Calculations on NiCo$_2$Fe$_3$ (#123) (+3% [001] uniaxial strain) with EAM (force field) yield a volume of 11.4 Å³/atom.
Calculations on SnGeO$_4$ (#216) with rigid-ion Morse (force field) yield a volume of 24.7 Å³/atom.
With PBE, we obtain for HfPtP2Cl2 (P2/m) a volume of 21.1 Å³/atom.
With PET-OMAD-S (machine-learned potential), we obtain for MoZrN$_2$ (#187) a volume of 12.5 Å³/atom.
Calculations on AlNbHfC (#186) with PET-MAD-S 1.6 (machine-learned potential) yield a volume of 15.4 Å³/atom.
With Stillinger-Weber (force field), we obtain for HgZnSeTe (#25) a volume of 28.0 Å³/atom.
With MACE-MPA-0 (machine-learned potential), we obtain for AlInO$_3$ (#8) a volume of 11.8 Å³/atom.
Calculations on ZrTiO4 (Cmmm) (-0.8% biaxial strain in the (100) plane) with SevenNet-0+D3(BJ) (machine-learned potential) yield a volume of 11.7 Å³/atom.